Calculated properties

| crystal | space group | system | functional | CBM depth below vacuum [eV] |
|---|---|---|---|---|
| NbN | I41md | (001) surface, ending in N over Nb, from the bulk band edges | r2SCAN | 4.79 |
| Sn2WO5 | P21/c | (100) surface, ending in O over Sn, from the bulk band edges | r2SCAN+rVV10 | 3.64 |
| monoclinic ordered Ge0.3125Si0.6875 | Cm | (100) surface plane, Ge2Si2 termination above GeSi3 and Ge2Si2, from the bulk band edges | r2SCAN | 4.17 |
| tetragonal AgZn2GaS4 | I-42m | (001) surface plane, half a plane of Zn termination above 2 S, from the bulk band edges | HSE06 | 3.48 |
| ilmenite-type magnesium metasilicate | - | (01-12) surface plane, O termination above O and Mg, from the bulk band edges | r2SCAN | 0.07 |
| half-Heusler ScNiSb | F-43m | (111) surface plane, Sb termination above Ni, from the bulk band edges | r2SCAN | 4.58 |
| chalcocyanite (copper sulfate) | - | (010) surface plane, half a plane of O termination above half a plane of SO2, half a plane of O and Cu, from the bulk band edges | r2SCAN | 7.66 |
| orthorhombic Ag2SnTeSe2 | Cmc21 | (100) surface plane, AgSe termination above SnTe, from the bulk band edges | r2SCAN+rVV10 | 4.99 |
| monoclinic KCa(NH2)3 | P21/c | (100) surface plane, half a plane of H termination above half a plane of H and N, from the bulk band edges | HSE06 | 0.85 |
| Ba2MnO3 | C2/c | (010) surface, ending in half a plane of Mn4O2 over 2 O, from the bulk band edges | HSE06 | 0.18 |
| Ba3CaSn2 | Ibam | (010) surface, ending in Ba over Sn, from the bulk band edges | HSE06 | 1.63 |
| BiSe2 | C2/m | (31-2) surface, ending in Se over Se, Se and Bi, from the bulk band edges | r2SCAN+rVV10 | 4.20 |